Within LDA, MnSbS2Br (C2/m) is found to have a calculated VBM–CBM gap of 0.37 eV.